Calculated properties

BaY4In3Sn2 (P4/mmm), (001) surface, another cut by GGA-PBE → surface energy 0.76 J/m²
fluorite-type CoSi2 (Fm-3m), (111) surface, no spin by GGA-PBE → surface energy 1.44 J/m²
C49 zirconium disilicide, (021)-oriented surface by r²SCAN+rVV10 → surface energy 1.66 J/m²
Ba8Pt3P3 (R3, no. 146), (21-31)-oriented surface by r²SCAN → surface energy 0.50 J/m²